DFT results

## amorphous In-Ga-Zn-O (In:Ga:Zn = 10:1:1), In atom (neighbours O at 1.98, 2.05, 2.08 and 2.10 Å; nearest metal Ga at 3.17 Å; 3.45 Å from the defect) at interstitial H (charge +1; as a hydroxyl; nearest metals In at 2.6 Å, In at 2.6 Å, Ga at 2.7 Å, In at 3.1 Å and Zn at 3.2 Å)
r2SCAN results
remark: such values missed their lab check, which had only other elements; a learned potential made the glass; the sign means little, as η is near 1
quadrupole coupling C_Q of ¹¹⁵In: 225 MHz
field-gradient asymmetry η: 0.99

## cubic Al<sub>3</sub>Sc (scandium trialuminide) (Pm-3m), randomly located nitrogen interstitial defects (N_i), 2.9 per 100 lattice sites
r2SCAN on PBEsol geometries results
rough share of the projected density of states at the Fermi level (on Sc): 66 %
rough share of the projected density of states at the Fermi level (on Al): 31 %
rough share of the projected density of states at the Fermi level (on N): 2 %

## W(Zr) substitutional point defect at the 180° domain wall with (010) wall plane in FE orthorhombic Pca2_1 ZrO<sub>2</sub>, with the tetragonal pattern reversed and the polar layers in register, which is locally Pbca, charge +2, defect at (0, 0, 0) of the non-polar parent's cell, one defect per 54 Å² of wall, wall moving with oxygen crossing the cation plane
HSE06 on r2SCAN+rVV10 geometries results
remark: not checked against measurements
barrier for the same area of wall without the defect: 0.768 eV

## hexagonal Ru (ruthenium) (P6<sub>3</sub>/mmc), Si at an Ru lattice site, (0001)⟨11-20⟩ edge dislocation,, Burgers vector 1/3⟨11-20⟩, line along ⟨1-100⟩, glide plane (0001), one defect per 9.3 Å of line
r2SCAN on PBEsol geometries results
remark: this method missed its lab check in other metals
binding energy to the dislocation (positive if they attract): 1.30 eV

## reaction MoOCl4(g) + 2 NH3(g) → Mo(s) + N2(g) + 4 HCl(g) + H2O(g)
ωB97M(2) with measured sublimation enthalpies results
remark: the same calculation in ωB97M-V missed its lab check
reaction enthalpy at 298 K: 0.61 eV

## adsorbed Cu cluster of size n = 5 on Si(111) whose top Si atoms each carry one H, lowest form found, unreacted with the surface
rev-vdW-DF2 results
remark: the same calculation in r2SCAN+rVV10 missed its lab check; an atom lies within the surface; includes the cost of raising sunken adatoms to the surface; a larger cell may hold a lower, longer shape; rests on an intact structure that is metastable against reacting with the surface
binding energy per atom against isolated adatoms (positive if bound): 0.53 eV
energy to detach one atom as an isolated adatom: 0.55 eV

## InP(100)-(2×2), ending in P dimers with one H each, etch step *In + *PH + HF(g) + NH3(g) → *In-F + *PH-H + NH3(g) (HF splitting its H-F bond over In and PH, with NH3 as the proton's relay), 1.39 nm² cell
rev-vdW-DF2//r2SCAN+rVV10 results
remark: not checked against measurements
activation barrier (from the adsorbed state): 0.75 eV
transition-state energy (relative to the separated reactants): -0.39 eV
reverse barrier (from the adsorbed products): 0.38 eV

## a free-standing (001) film of 6 cation layers cut from polar orthorhombic (Pca21) HfO2, polar axis c, with 1 NH3 taken up on each face per 26 Å² cell, faces named by its polarization as cut
one-shot HSE06 on r2SCAN+rVV10 orbitals and geometries results
remark: not checked against measurements; the film left that phase as it relaxed, and what it became depends on the search; sensitive to the arrangement of H; the k-mesh can miss a band edge
ionisation energy (polarization's positive face): 6.12 eV
ionisation energy (polarization's negative face): 6.12 eV
electron affinity (polarization's positive face): 0.95 eV
electron affinity (polarization's negative face): 0.95 eV
calculated band gap (counting any surface states): 5.17 eV

## wurtzite Al0.75Sc0.25N with Y on 16.7% of the cation sites, (0001) film at 0% biaxial strain, one quasi-random Al28Sc12Y8N48 cell, single domain
r2SCAN+rVV10 results
remark: not checked against measurements
piezoelectric constant e33: 2.54 C/m²
piezoelectric constant e31: -0.77 C/m²
piezoelectric constant e15: -0.31 C/m²
piezoelectric constant e31,f of a clamped film: -2.44 C/m²

## otherwise H-covered Si(001)-2×1, reaction Br* + H* → HBr(g) (recombinative desorption) at the two atoms of one dimer (Si-Br and Ge-H), 2.36 nm² cell
rev-vdW-DF2//r2SCAN+rVV10 results
remark: r2SCAN+rVV10 missed its lab check on barriers; no saddle was found
activation barrier: 2.45 eV

## the reaction Rh(acac)(cod)* → Rh(cyclo[CH2CH2CHCHCH2CHCHCH])(acac)* + H* on Rh(111) precovered with 5.1 H per nm², 1.57 nm² cell, acac: acetylacetonate, cod: 1,5-cyclooctadiene
harmonic transition-state theory on rev-vdW-DF2 results
remark: this method missed its lab check on clean surfaces' barriers; any barrier to entering the layer is left out; may be too fast, as any rise to the separated fragments isn't counted
log10 of the reaction probability per collision from the gas (300 °C, if the layer doesn't block it): 0.0

## CH<sub>3</sub>NH* → CH<sub>2</sub>NH* + H* on the Al-terminated RuAl(100) surface
optB88-vdW//rev-vdW-DF2 results
remark: the same calculation in rev-vdW-DF2 missed its lab check
activation barrier from the adsorbed reactant: 1.32 eV

## Ag cluster with 6 atoms on Pt(111), lowest form found, unreacted with the surface
r2SCAN+rVV10 results
remark: this method missed its lab check; the program warned about an electronic state
binding energy per atom against isolated adatoms (positive if bound): 0.16 eV
energy to detach one atom as an isolated adatom: 0.26 eV
energy per atom relative to the bulk metal: -0.05 eV
binding energy per atom against free atoms (positive if bound): 3.22 eV
energy to split into adsorbed clusters of 4 and 2 atoms: 0.47 eV
energy to split into adsorbed clusters of 3 and 3 atoms: 0.45 eV

## a-SiO<sub>2</sub> with a surface OH coverage of 4.1 per nm², (1-ethyl-1,4-cyclohexadiene)(ethylbenzene)ruthenium adsorbed on a full inhibitor layer of trimethoxy(propyl)silane (bound by Si(nPr)(OMe)3 + H* → SiC5H13O2* + CH4O; 2.8 per nm²), less one molecule per cell,, 1.45 nm² cell, gas at 10 Pa
transition-state theory on r2SCAN+rVV10 results
remark: not checked against measurements; one patch of a glass that a learned potential made; the slab has a lower form; with estimated vibrations
log10 of the equilibrium fractional coverage by the intact molecule, ignoring reactions (250 °C): -6.2

## single vacancy at the (110) surface of face-centered cubic iridium, in a larger cell of 160 sites, ideal cut
PBEsol results
remark: not checked against measurements
formation energy (against the bulk): 0.61 eV

## indium zinc oxide (amorphous, 2 In per 1 Zn), O atom (neighbours Zn at 1.88 Å (which has 4 O), In at 2.07 Å (5 O), In at 2.13 Å (5 O); 2.49 Å from the defect) at interstitial H (charge -1; as H on metal; nearest metals Zn at 1.6 Å, In at 2.1 Å, In at 3.1 Å, In at 3.6 Å and Zn at 3.6 Å)
r2SCAN results
remark: not checked against measurements; a learned potential made the glass; usually not the lowest form at this charge; without the cell's charged background, about 0.2 eV higher per unit of positive charge; with the core hole its sign may differ
initial-state O 1s binding-energy shift (relative to its element's mean in the defect-free film): -0.38 eV
initial-state O 1s binding-energy shift (relative to the same atom without the defect): -0.49 eV

## Bi(C<sub>2</sub>O<sub>4</sub>)(H<sub>2</sub>O)<sub>6</sub>⁺ (aq), square antiprismatic, singlet, ligand bound by 2 carboxyl O; ligand, in any protonation state: oxalate
ωB97M-V/SMD//B3LYP-D4 with no outer waters results
HOMO energy: -9.997 eV
LUMO energy (may be a diffuse state): 0.475 eV
continuum solvation energy: -561.3 kJ/mol
dipole moment (about the center of mass): 29.32 D

## cubic Y2O3 (Ia-3), interstitial W
DD-RSH-CAM results
distance from the W atom to its nearest neighbour, O (charge 0): 2.28 Å

## monoclinic Ta<sub>2</sub>O<sub>5</sub> (tantalum pentoxide) (C2/m)
rev-vdW-DF2 results
remark: not checked against measurements; has imaginary modes
harmonic enthalpy of formation at 298 K (from solid Ta and O2 gas at 1 bar): -2.950 eV/atom

## the gas-phase dissociative ionization e⁻ + AsH2(SiMe3) → AsH2 + SiMe3⁺ + 2 e⁻
CCSD(T)//ωB97X-D3(BJ) results
remark: not checked against measurements
thermochemical threshold energy at 0 K: 9.18 eV

## single water molecule incorporated molecularly or as two hydroxyl groups in amorphous indium gallium zinc oxide (In:Ga:Zn = 5:1:3), at a site beside a void where it rests at charge 0 as two hydroxyls, with O bonded to In at 2.09 Å, In at 2.21 Å, and O bonded to Zn at 2.06 Å, In at 2.16 Å, In at 2.45 Å, Fermi level at the conduction band minimum, against water vapour
HSE06 (relaxed in HSE06) results
remark: a learned potential made the glass; not checked against measurements, and a related check on crystals missed; without dispersion; one site in one model; includes a lasting rearrangement of the glass
formation energy (charge 0): -1.18 eV

## transition state of the gas-phase protolysis Ni(CH2CHCH2)Cp + HI → Ni(CH2CHCH2)I + CpH, singlet path
ωB97X-D3(BJ) results
magnitude of the imaginary frequency: 1000 cm-1
total Hirshfeld charge on the first reactant's atoms: 0.36 e

## t-HfO<sub>2</sub> (P42/nmc) with 9.38% N on the anion sites and 4.69% compensating O vacancies (per O site), stress-free, Hf32O55N6 cell
r2SCAN+rVV10 results
remark: not checked against measurements; the cell is held, and may deform if free
mean optical permittivity: 5.04

## Sb–Ta pair (neutral atoms, isolated), lowest electronic state found, classical scattering by the repulsive part of the potential, by centre-of-mass energy
scalar-relativistic PBE0 results
remark: not checked against measurements
momentum-transfer cross section (at 100 eV): 5.64 Å²
momentum-transfer cross section (at 300 eV): 3.63 Å²
momentum-transfer cross section (at 1000 eV): 2.07 Å²
momentum-transfer cross section (at 3000 eV): 1.17 Å²

## single Co atom on suspended single-layer GaS with one V_S in the top face
rev-vdW-DF2 on r2SCAN+rVV10 geometries results
remark: not checked against measurements; a trap on the path costs more to leave; from below, a trap on the path costs more to leave; leaving the opening costs more
barrier to pass through the sheet from where it lands (from above): 1.20 eV
barrier to pass through the sheet from where it lands (from below): 0.23 eV

## clean Ge0.875Sn0.125(001)-2×1, strained to the lattice of Ge (−1.9%), reaction Si2H6(g) → Si2H5* + H* (dissociative adsorption) at the two atoms of one dimer (bare Ge and bare Ge), 2.56 nm² cell
r2SCAN+rVV10 results
remark: this method missed its lab check on barriers; one random arrangement of the alloy
activation barrier (from the adsorbed state): 0.48 eV
transition-state energy (relative to the separated reactants): -0.05 eV
reverse barrier: 1.69 eV
overall barrier (largest rise from any state to a later one): 0.48 eV

## Ti (P63/mmc), randomly placed interstitial N atoms, 3.1 per 100 lattice sites
PBEsol results
density: 4.76 g/cm³
volume change from the perfect crystal with as many sites (uncertain by 0.5 points or more): 0.8 %

## hexagonal InN (indium nitride) (P6<sub>3</sub>mc), threading screw dislocation (TSD), Burgers vector [0001], line along [0001], core structure: double 6 ring, with its middle columns unbonded, dipole array with cores 21 Å apart
HSE06 on r2SCAN geometries results
remark: not checked against measurements; the cell has little or no gap, so it may not be converged
line energy (core and elastic parts): 2.848 eV/Å

## a Si dangling bond (backed by two Si and one O) near the interface of HfO2/SiO2 on Si(001), 0.6 Å into the Si from interface 1, the upper (001) face of Si against SiO2
HISS results
remark: one site in one model; one charge is only metastable; the same calculation in HSE06 failed its lab check
transition level above valence band of Si (0/-1): 1.69 eV

## amorphous Si3N4 with 4.3 NH2 and 4.3 NH per nm², reaction [C2H3O2]* + Ru(dmbd)(CO)3 → [C2H3O2]Ru(dmbd)(CO)2* + CO (Ru(dmbd)(CO)3 = tricarbonyl(2,3-dimethylbutadiene)ruthenium) at a full inhibitor layer of acetic acid (bound by AcOH + NH2* → C2H3O2* + NH3; 4.3 per nm²), less one molecule per cell,, 1.16 nm² cell, gas at 10 Pa
transition-state theory on optB88-vdW//r2SCAN+rVV10 results
remark: not checked against measurements; an unconfirmed saddle; its edge-sharing tetrahedra may be unusually reactive; one patch of a glass that a learned potential made; the slab has a lower form; with estimated vibrations
log10 of the rate constant of the reaction from the adsorbed state in s⁻¹ (250 °C): -5.2

## the product complex of the gas-phase ligand exchange SiBr4 + AlH(CH3)2 → SiHBr3 + Al(CH3)2Br, singlet
ωB97M-V//ωB97X-D3(BJ) results
remark: not checked against measurements
enthalpy at 298 K relative to the separated reactants: -119.4 kJ/mol

## As on Ga's site near the interface of Al2O3 on As-terminated In0.5Ga0.5As(001), 8.3 Å into the In0.5Ga0.5As from interface 1, the upper As-terminated (001) face of In0.5Ga0.5As against Al2O3
r2SCAN results
remark: one site in one model; shallow levels aren't counted
stable charge across the gap of In0.5Ga0.5As: 1 e